Computed values

compound, symmetry, functional, remark, result
CdHgS2, P3m1, PBEsol, -, computed band gap 0.2 eV
VRuPtAu, Pmmm, r²SCAN, doubtful; without LO-TO splitting, top optical phonon 210 cm-1